Simulation summary

HfMoCN in P3m1, Zr substituting for Hf, 1 in 9 / r²SCAN / a-axis length 2.993 Å / c 5.766 Å / average nearest-neighbor distance at the 6-coordinate dopant site 2.333 Å / ΔV$_{atom}$/V$_{atom}$ 0.202 %
YNbO4 in P2/c, (001) surface, 5.3 Å film / RPBE (remark: doubtful: it includes the strain energy of another functional's geometry) / surface energy per unit area 0.54 J m-2
fluorite-type lanthanum dihydride in Fm$\bar{3}$m / GGA-PBEsol / N(E) within ~0.4 eV of E$_{F}$ 0.308 states/eV per atom
tellurium-I (0001), 9.9 Å thick film / rSCAN / WF 4.67 eV [lab value: Te (P3121): work function 4.7 eV (polycrystal, preferred literature value)]
Bi3SbSeTe5 in Pm, sheet, 1 layer / HSE06@PBE (remark: doubtful) / conduction band minimum below the vacuum level 4.13 eV
Bi2Te3 in R-3m / PBE+D3(BJ) / computed smallest valence-to-conduction band gap at the same k-point 0.262 eV [lab value: smallest direct gap 0.18 eV]
ordered InAs$_{0.5}$Sb$_{0.5}$ (100) in Pmn2$_{1}$, 6.8 Å thick film / GGA-PBE / ionisation energy 4.76 eV
Mg2PtSi in P63/mmc, (10-10) surface, 7.4 Å film / GGA-PBE (remark: doubtful: it includes the strain energy of another functional's geometry) / surface energy per unit area 1.42 J m-2
Al2SeS, neutral S vacancy in a sheet, 36-atom cell / GGA-PBE / conduction band minimum below the vacuum level 4.31 eV
ordered W$_{0.5}$Mo$_{0.5}$O$_{3}$ in Pmc2$_{1}$ / rVV10 / hole effective mass (harmonic mean over directions) 1.756 m_e / Hill-averaged shear modulus G$_{H}$ 48.54 GPa / Young's modulus (Voigt–Reuss–Hill average) 116.6 GPa
chalcopyrite lithium indium telluride, neutral Li$_\text{In}$, simulation box of 32 atoms / HSE / computed widest band gap in the vicinity of the Fermi level 2.108 eV / computed electronic gap between occupied and empty levels 0.000 eV [lab value: undoped LiInTe2 (chalcopyrite, I-42d): band gap 1.46 eV]
Ca$_{3}$CdO$_{4}$ in P4/mmm / r²SCAN (remark: doubtful: it includes the strain energy of another functional's geometry) / E$_{form}$ -2.74 eV/atom
CuAsN2 in I-42d, Sn substituting for As, 1 in 8 / DFT-LDA / a-axis length 4.531 Å / c 8.612 Å / average nearest-neighbor distance at the 4-coordinate dopant site 2.035 Å / ΔV$_{atom}$/V$_{atom}$ 2.178 %
PtNiGeSi in Pmn21, (100) surface, 5.3 Å film / GGA-PBEsol / average nearest-neighbor distance ⟨d$_{NN}$⟩ 2.317 Å / film thickness (nucleus to nucleus) 3.568 Å / minimum interatomic distance 2.227 Å
ordered Hf$_{0.5}$Zr$_{0.5}$GeO$_{4}$ in Pm / GGA-PBEsol (remark: doubtful: it includes the strain energy of another functional's geometry) / E$_{form}$ -2.56 eV/atom
alpha-quartz silica in P3$_{1}$21, Ga$_\text{Si}$, 1/9 substitution / GGA-PBEsol / a-axis length 5.052 Å / c 5.479 Å / average nearest-neighbor distance at the 4-coordinate dopant site 1.812 Å / ΔV$_{atom}$/V$_{atom}$ 3.175 %